Calculated properties

Compound, Theory, Result
O* on strained Nb(110) (ε = +1.7%), "BEEF-vdW (Quantum ESPRESSO, free layers: 2, k points: 12, layers: 4)", O adsorption energy at 1/4 ML coverage -4.75 eV; adsorption-induced work-function shift ΔΦ at θ = 1/4 ML -0.03 eV; out-of-plane O vibration frequency at 1/4 monolayer 453 cm^-1
"(10-11) grain boundary in Ru with C in hole 1 and C in hole 2 and its roomy atom taken out, in a 2-fold cell", PET-MAD (a learned potential), segregation energy normalised per defect -0.37 eV; excess volume per unit area 0.805 angstrom
"P at film void site 1 (neighbors Ti ×3, Si ×3) in a-Ti0.50Si0.50/Si contact stack sample #23", HSE06+SOC, segregation energy E_seg from the bulk -1.46 eV; ΔΦ_Bn 0.0129 eV
atomic oxygen on the Co monolayer supported on Rh(111) at a strain of -4%, the mean of r2SCAN and BEEF-vdW, O adsorption energy at 1/4 ML coverage -2.80 eV; E_ads(O) from 1/4 to 1/2 ML -1.53 eV; differential O chemisorption energy (1/2 → 1 ML) -1.64 eV; adsorption-induced work-function shift ΔΦ at θ = 1/4 ML 0.50 eV; energy of interchanging the first and second layers of the O-covered surface 0.35 eV/atom
"Si⁰–Ge–CH2 hop of germanium, with Ge in place of Si³⁺ and CH2 in place of oxygen, in model G of the interface between (110) silicon and SiO2 (entry path 7, Si–Si bond length 2.42 Å, Si–O–Si bond angle 128°) subjected to +4.0% strain", "HSE06 (CP2K, on a learned potential's structure)", form. energy w.r.t. the atom in c-Si 1.87 eV; hop reaction energy (E_FS − E_IS) -0.00371 eV
vacancy-containing (11-21) GB in Ru (tight site vacant), PET-MAD (a learned potential), segregation energy normalised per defect -0.846 eV; grain-boundary energy γ_GB 1.76 J m-2; excess volume per unit area 0.410 angstrom
"C atom diffusing along Si⁰–Si²⁺–O at the interface of SiO2 with (001)-oriented Si (model A, entry no. 38, Si–Si length 2.34 Å, Si–O–Si angle 143°)", PET-MAD (a learned potential), form. energy w.r.t. the atom in c-Si 0.985 eV; hop reaction energy (E_FS − E_IS) 3.74 eV
oxygen on a monolayer of Tc on Ir(111), BEEF-vdW (Quantum ESPRESSO), O adsorption energy at 1/4 ML coverage -3.43 eV; E_ads(O) from 1/4 to 1/2 ML -3.20 eV; differential O chemisorption energy (1/2 → 1 ML) -2.81 eV; adsorption-induced work-function shift ΔΦ at θ = 1/4 ML 0.30 eV; out-of-plane O vibration frequency at 1/4 monolayer 487 cm^-1
"Σ5(310) grain boundary in Cu, second form, with its tight atom taken out", PET-MAD (a learned potential), segregation energy normalised per defect -1.61 eV; grain-boundary energy γ_GB 0.943 J m-2; excess volume per unit area 0.298 angstrom
"As substituting for Si in plane 2 (site 1, 4 Si neighbors) at the a-Ti0.33Si0.67/Si interface, sample 2", "a tunnelling model on r2SCAN (our DFT code, unrelaxed)", common logarithm of the specific contact resistance ρ_c in Ω·cm² -9.41
"Se substituting for Si in plane 1 (site 1, 4 Si neighbors) at the a-Ti0.33Si0.67/Si interface, sample 2", "PET-MAD (a learned potential, unrelaxed)", segregation energy E_seg from the bulk -0.839 eV
"Si diffusion step along Si(0)-Si(II)-O at the Si(001)-SiO2 boundary strained by +6.0% (structure B, entry 46, 2.34 Å Si-Si bond, 150° Si-O-Si angle)", "HSE06 (CP2K, on relaxed structures)", form. energy w.r.t. the atom in c-Si 3.43 eV; hop reaction energy (E_FS − E_IS) 0.0167 eV
Σ17(410) grain boundary in Mo with S in hole 1 and its roomy atom taken out and S for its tight atom, "LDA (SIESTA, on a learned potential's structure, single-ζ)", area-specific resistance 1.062 fΩ m²
a Σ9(221) grain boundary in Rh with Cl for its roomy atom and Cl for its tight atom, "PET-MAD (a learned potential, grain ang: 15, relaxed ang: 10)", segregation energy normalised per defect -1.60 eV; grain-boundary energy γ_GB -1.22 J m-2; excess volume per unit area 1.65 angstrom
O/Ir(111), HSE06 (our DFT code), O adsorption energy at 1/4 ML coverage -1.25 eV; E_ads(O) from 1/4 to 1/2 ML -1.21 eV; differential O chemisorption energy (1/2 → 1 ML) -0.366 eV; adsorption-induced work-function shift ΔΦ at θ = 1/4 ML 0.68 eV
H3Ge-OCH3 bond activation by insertion of GeH2, "OrbMol (a learned potential, on PBE0 structures)", E_bind of the complex 75.13 kJ mol⁻¹; energy barrier of the insertion reaction -28.56 kJ mol⁻¹; overall reaction energy -174.94 kJ mol⁻¹
"Sn for Ge in plane 2 (site 4, with 1 Ti, 3 Ge and 1 Si as neighbours) at a contact of amorphous Ti0.33(Si,Ge)0.67 on Si0.5Ge0.5, sample 4", "a tunnelling model on r2SCAN (VASP, relaxed)", common logarithm of the specific contact resistance ρ_c in Ω·cm² -9.16
"Σ3(111) grain boundary in Mo, second form, with its tight atom taken out, in a 2-fold cell", PET-MAD (a learned potential), segregation energy normalised per defect -2.70 eV; grain-boundary energy γ_GB 2.14 J m-2; excess volume per unit area 0.224 angstrom
Σ3(111) grain boundary in Ir with H at interstitial sites 2 and 3 (2-fold supercell), PET-MAD (a learned potential), segregation energy normalised per defect -0.26 eV; grain-boundary energy γ_GB -0.552 J m-2; excess volume per unit area 0.493 angstrom
W Σ7(123) GB + F_i (site 1), PET-MAD (a learned potential), segregation energy normalised per defect -3.98 eV; excess volume per unit area 0.651 angstrom
"oxygen on Pt(111), after 100 L of O2 at 300 K", kinetic Monte Carlo on PET-MAD (a learned potential), coverage of adsorbed oxygen 0.65 ML
Σ = 7 (123) CSL boundary in tungsten with O inserted at interstitial position 1 and Si in place of W at the roomy position, "PET-MAD (a learned potential, grain ang: 16, relaxed ang: 11)", segregation energy normalised per defect -1.94 eV; excess volume per unit area 1.30 angstrom
"Si0.5Ge0.5 contacted by an amorphous Ti0.50(Si,Ge)0.50 film containing phosphorus on germanium site 3 (adjacent to 4 Ti, 2 Ge and 1 Si, sample 4)", "r2SCAN (VASP, relaxed)", segregation energy E_seg from the bulk -1.23 eV; ΔΦ_Bn -0.0661 eV; volume change on adding the dopant -1.36 Å^3
Ru (10-12) grain boundary with C at interstitial site 2 and substitutional S at the tight site, "PET-MAD (a learned potential, grain ang: 18, relaxed ang: 13)", segregation energy normalised per defect -0.663 eV; excess volume per unit area 0.961 angstrom